First-principles data

α-GaF<sub>3</sub>, (11-20) surface / DFT-r2SCAN / surface energy per unit area 0.86 J/m2
tetragonal Ra<sub>2</sub>BiO<sub>4</sub> (No. 139), (110) surface / DFT-r2SCAN / surface energy per unit area 0.49 J/m2
tetragonal Cu<sub>2</sub>In<sub>9</sub>N<sub>8</sub> (No. 119), (001) surface / DFT-r2SCAN / surface energy per unit area 1.05 J/m2
hexagonal Hf<sub>3</sub>BeB<sub>5</sub> (No. 189), (11-21) surface / DFT-PBEsol / surface energy per unit area 3.26 J/m2